FeCr2O4 [Fd-3m] by r2SCAN => mean density of states in a window of roughly ±0.4 eV centred on E_F 0.387 states/eV per atom, spin polarization around the Fermi energy 99.42 %, maximum spin magnetic moment on a single atom 3.261 μ_B
Al₃As₂Sb [Imm2, orthorhombic], under biaxial strain of +1% in the (001) plane by PBEsol => maximum distance from As to its first-shell neighbors 2.496 Å, out-of-plane strain normal to (001) -1.031 %
Ti₂PbSrO₆ [P4mm, tetragonal] by MACE-MPA-0 (machine-learned potential) => cell volume per atom 12.7 Å^3/atom
Al₈Co₃Ir₅ [Amm2, orthorhombic], (100) in-plane biaxial strain of +2%, no out-of-plane cell relaxation by LDA => computed band gap 0.00 eV
Ti₃HfN₄ [Cmmm, orthorhombic], +1.5% shear deformation between [100] and [010] by r2SCAN => mean density of states in a window of roughly ±0.2 eV centred on E_F 0.407 states/eV per atom, E_strained − E_unstrained 1.183 meV/atom, τ 2.472 GPa
TiY₃O₆ [P6̄2m, hexagonal], under biaxial strain of -1% in the (0001) plane by PBEsol => mean density of states in a window of roughly ±0.2 eV centred on E_F 0.479 states/eV per atom, spin polarization around the Fermi energy 71.26 %, maximum spin magnetic moment on a single atom 0.516 μ_B, E_strained − E_unstrained 2.114 meV/atom, average in-plane stress (tensile positive) -1.798 GPa
Co₃CdO₄ [Pm3̄m, cubic] by PET-OMat-S (machine-learned potential) (remark: not the ground state) => Voigt–Reuss–Hill shear modulus 58.04 GPa, E_Hill 154.4 GPa, stiffness matrix element C11 223.6 GPa, stiffness matrix element C12 115.0 GPa, stiffness matrix element C44 60.67 GPa, Poisson's ratio from the Hill-averaged bulk and shear moduli 0.330
Ru₂CaSrO₆ [I4̄2m, tetragonal], under biaxial strain of -2.4% in the (001) plane by PBE => mean density of states in a window of roughly ±0.2 eV centred on E_F 0.428 states/eV per atom, spin polarization around the Fermi energy -38.10 %, maximum spin magnetic moment on a single atom 1.012 μ_B, E_strained − E_unstrained 12.90 meV/atom, average in-plane stress (tensile positive) -7.368 GPa